DFT (r2SCAN) gives α-BaZn2As2 a bulk modulus K of 59 GPa.
DFT (r2SCAN) gives a (110)-oriented surface of FeB-type MnB a γ_surf of 2.82 J m⁻².
Boltzmann equation in PET-MAD, on a structure that the potential relaxed and DFT didn't gives Mo2O3 (space group R-3c) (temperature: 300) (remark: without scattering by electrons) an average lattice thermal conductivity at 300 K from the Boltzmann transport equation with a machine-learned potential of 24.70 W/m·K, a κph at 300 K along the most thermally conductive direction, from the BTE using a machine learning potential (MLP) of 25.58 W/m·K, a min. principal κL (300 K, BTE, MLIP) of 24.26 W/m·K, a κL anisotropy (max/min) at 300 K from the phonon BTE with an ML potential of 1.05, an isotopically pure mean κL at 300 K (MLIP, BTE) of 26.26 W/m·K and an a-axis lattice thermal conductivity at 300 K (BTE, machine-learned potential) of 24.26 W/m·K.
DFT (r2SCAN) gives double perovskite Ca2InTaO6 a heat of formation of -2.99 eV atom⁻¹.